Simulation summary

With PBE, we obtain for WVS2Te2 (space group P3m1) (+3% biaxial strain in the (0001) plane) a net magnetization of 0.12 μ_B/atom.